Task: estimate the DFT (LDA) result for LiTi3Te6 (P-31m).
Answer: net spin moment 0.0 Bohr magnetons per atom

Q: What does DFT-HSE06 give for tetragonal CuGa<sub>2</sub>AsTe<sub>2</sub> (I-4m2)?
A: The net spin moment is 0.0 Bohr magnetons per atom.

Task: estimate the DFT-r2SCAN result for orthorhombic magnesium fluoride (Pbcn).
Answer: net spin moment 0.0 Bohr magnetons per atom

Task: estimate the DFT-r2SCAN result for tetragonal KZnP (P4/nmm).
Answer: net spin moment 0.0 Bohr magnetons per atom

Q: What does r²SCAN+rVV10 give for orthorhombic LaSnBi (Cmcm)?
A: The net spin moment is 0.0 Bohr magnetons per atom.

Q: What does DFT-HSE06 give for orthorhombic AgZnInSe<sub>3</sub> (C222<sub>1</sub>)?
A: The net spin moment is 0.0 Bohr magnetons per atom.

Q: What does DFT-r2SCAN give for monoclinic Ca<sub>2</sub>NdTaO<sub>6</sub> (Pc) (remark: 4f moments left out)?
A: The net spin moment is 0.0 Bohr magnetons per atom.

Task: estimate the DFT-r2SCAN result for orthorhombic Sc<sub>3</sub>MgIn (Cmcm) (remark: the magnetic order is undecided).
Answer: net spin moment 0.2 Bohr magnetons per atom

Q: What does DFT-r2SCAN give for YGaTeO6 (P-31c)?
A: The net spin moment is 0.0 Bohr magnetons per atom.

Task: estimate the r²SCAN+D4 result for tetragonal titanium(III) oxyfluoride (P4/mmm) (remark: the magnetic order is undecided).
Answer: net spin moment 0.0 Bohr magnetons per atom

Q: What does DFT-HSE06 give for monoclinic Cu<sub>2</sub>CdSiSe<sub>2</sub>S<sub>2</sub> (C2)?
A: The net spin moment is 0.0 Bohr magnetons per atom.

Task: estimate the DFT-r2SCAN result for Tl2MgCl4 (Cmce).
Answer: net spin moment 0.0 Bohr magnetons per atom

Task: estimate the DFT-HSE06 result for triclinic TiSn<sub>4</sub>O<sub>10</sub> (P-1).
Answer: net spin moment 0.0 Bohr magnetons per atom

Q: What does DFT-r2SCAN give for orthorhombic La<sub>3</sub>FeO<sub>6</sub> (Cmc2<sub>1</sub>)?
A: The net spin moment is 0.5 Bohr magnetons per atom.

Q: What does DFT-r2SCAN give for cubic HfFeCo<sub>4</sub> (F-43m)?
A: The net spin moment is 1.5 Bohr magnetons per atom.

Q: What does r²SCAN+rVV10 give for monoclinic AgHg<sub>2</sub>InSe<sub>4</sub> (Cm)?
A: The net spin moment is 0.0 Bohr magnetons per atom.

Task: estimate the r²SCAN+rVV10 result for tetragonal CaSnSe<sub>2</sub> (P4/mmm).
Answer: net spin moment 0.0 Bohr magnetons per atom

Q: What does DFT-r2SCAN give for orthorhombic Hf<sub>2</sub>VFeAl<sub>2</sub> (Amm2)?
A: The net spin moment is 0.3 Bohr magnetons per atom.

Q: What does rev-vdW-DF2 give for Cu2Zn (P-3m1)?
A: The net spin moment is 0.0 Bohr magnetons per atom.

Task: estimate the r²SCAN+rVV10 result for GeF2 (P212121).
Answer: net spin moment 0.0 Bohr magnetons per atom

Q: What does DFT-r2SCAN give for orthorhombic Tb<sub>2</sub>PdO<sub>4</sub> (Cmce) (remark: 4f moments left out)?
A: The net spin moment is 0.0 Bohr magnetons per atom.

Task: estimate the HSE06+D3 result for chalcopyrite ZnGeP2 (I-42d).
Answer: net spin moment 0.0 Bohr magnetons per atom

Q: What does DFT-r2SCAN give for monoclinic Na<sub>2</sub>Sn(C<sub>2</sub>O<sub>4</sub>)<sub>2</sub> (C2/c)?
A: The net spin moment is 0.0 Bohr magnetons per atom.

Task: estimate the DFT-r2SCAN result for trigonal MgPd<sub>2</sub>Sn<sub>2</sub> (P-3m1).
Answer: net spin moment 0.0 Bohr magnetons per atom

Task: estimate the r²SCAN+rVV10 result for monoclinic Sc<sub>4</sub>Te<sub>4</sub>Se (C2/m).
Answer: net spin moment 0.0 Bohr magnetons per atom

Q: What does DFT-r2SCAN give for orthorhombic NbFe<sub>2</sub>B<sub>4</sub> (Immm)?
A: The net spin moment is 0.0 Bohr magnetons per atom.

Q: What does r²SCAN+U give for 1T-Li<sub>2</sub>NiO<sub>2</sub>?
A: The net spin moment is 0.0 Bohr magnetons per atom.

Q: What does DFT-r2SCAN give for monoclinic AgSeO4 (C2/c, No. 15)?
A: The net spin moment is 0.2 Bohr magnetons per atom.

Q: What does DFT-r2SCAN give for monoclinic yttrium calcium oxyborate (Cm)?
A: The net spin moment is 0.0 Bohr magnetons per atom.

Q: What does r²SCANh give for monoclinic lithium chlorosulfonate (C2/m)?
A: The net spin moment is 0.0 Bohr magnetons per atom.

Q: What does DFT-r2SCAN give for tetragonal FeCo<sub>4</sub>Al<sub>5</sub> (P4/mmm)?
A: The net spin moment is 0.0 Bohr magnetons per atom.

Q: What does DFT-r2SCAN give for zinc-blende gallium arsenide (F-43m)?
A: The net spin moment is 0.0 Bohr magnetons per atom.